First-principles data

PBE+D4 predicts that the (0 0 1) surface of orthorhombic BiSeCl (bismuth selenide chloride) (space group No. 62) (11.2 Å film) (remark: doubtful: it includes the strain energy of another functional's geometry) has a surface energy of 0.21 J/m². PBEsol predicts that the (1 1 0) orthorhombic RuCuAl2 surface (space group No. 67) (6.4 Å film) has a work function of 4.74 eV. r²SCAN+rVV10 gives the (010) surface of Nb2CN (space group Pmmn) (8.8 Å film) a work function of 3.26 eV. PBEsol gives the (1 1 1) surface of Rh (elemental rhodium) (6.6 Å film) (remark: doubtful: it includes the strain energy of another functional's geometry) a surface energy of 2.40 J/m².